PBE0-D3(BJ) on r²SCAN+rVV10 geometries predicts that one H2O molecule in Y2Si2O7 (amorphous) (remark: not checked against measurements; a learned potential made the glass; for the intact gas, which may also react with the glass) has a binding energy at the deepest site in the host (free gas as zero, negative if bound, median across 5 cells) of -1.12 eV.